DFT results

| crystal | case | method | remark | shortest bond length O-Si [Å] | longest bond length O-Si [Å] | bond length O-Hf (to the adsorbate) [Å] |
|---|---|---|---|---|---|---|
| amorphous SiO2 with 4.1 Si-CH3 groups/nm² | surface O atom (bonded to 2 Si, and to Hf of the adsorbate; 1.5 Å below the adsorbate-free surface's top heavy atom; one of 2 alike) beside intact adsorbed HfI4, at a coverage of 0.69/nm² | r2SCAN+rVV10 | one small patch, and a learned potential made the glass; at best metastable, as a reacted form is lower | 1.63 | 1.67 | 2.34 |